* SrCa2O3 (P-3m1): DD-r2SCANH with spin-orbit coupling excess of the smallest direct bandgap over the fundamental bandgap at the DD-r2SCANH level 0.31 eV
* La3AlO6 (Cmc21): DD-r2SCANH with spin-orbit coupling excess of the smallest direct bandgap over the fundamental bandgap at the DD-r2SCANH level 0.06 eV
* CuN3 (I41/amd): DD-r2SCANH with spin-orbit coupling excess of the smallest direct bandgap over the fundamental bandgap at the DD-r2SCANH level 0.00 eV